Calculated properties

thermal (plasma-free) ALD of Mo on Mo(321), Mo(CO)6 + N2H4 chemistry, doses: 10 Pa for 2 s then 100 Pa for 10 s, with 5 s purges | a mean-field microkinetic model on RPBE//rev-vdW-DF2 (worse than guessing on published processes) (remark: this model missed its lab check; every site acts as a step edge in the model; the model has no sink for the precursor's carbon, so any that stays limits growth; saturation is unsure, as dense layers rebuild the surface; unlimited, CVD-like growth from an endless supply of gas, with solid Mo2C favoured) | net Mo atom uptake per ALD cycle at 300 °C 220 atoms/nm² | net Mo atom uptake per ALD cycle at 400 °C 410 atoms/nm²
three-step thermal ALD process for MoSi2 with a Mo(CO)6 dose, a SiHCl3 dose and a H2 dose, in that order, on Mo/Si-terminated tetragonal MoSi2(110), doses: 10 Pa for 2 s then 100 Pa for 10 s then 100 Pa for 10 s, with 5 s purges | a mean-field microkinetic model on optB88-vdW//rev-vdW-DF2 (worse than guessing on published processes) (remark: this model missed its lab check; growth from the precursor alone may be false; the model has no sink for the precursor's carbon, so any that stays limits growth; some by-products' volatility is assumed; unlimited, CVD-like growth from an endless supply of gas, with solid C favoured; the precursor alone deposits more if its residues can form a compound) | net Mo atom uptake per ALD cycle at 300 °C 3.8 atoms/nm² | net Si atom uptake per ALD cycle at 300 °C 7.7 atoms/nm²